DFT results

| Compound | Symmetry | System | Functional | Mean atomic volume [Å³/atom] |
|---|---|---|---|---|
| tetragonal cadmium tin phosphide (CdSnP$_{2}$) | P-4m2 | under 2 GPa | MS2 | 24.7 |